{"formula": "phosphorus-doped In₂O₃ (Ia-3) with [P_In] = 1.9×10²¹ cm⁻³ (6.25% of that sublattice)", "case": "periodic supercell, dopant charge state q = 0, site next to 6 O, undoped r2SCAN cell parameters, site point group 2, SOC not included", "xc": "TASK on r2SCAN geometries", "remark": "not checked against measurements; the host is distorted throughout the cell; the valence band edge is ill-defined", "shift on doping of the fourth-lowest level into which the valence band edge splits [eV]": -0.179, "spectral weight of the fourth-lowest level into which the valence band edge splits [%]": 9, "shift on doping of the fifth-lowest level into which the valence band edge splits [eV]": -0.036, "spectral weight of the fifth-lowest level into which the valence band edge splits [%]": 15}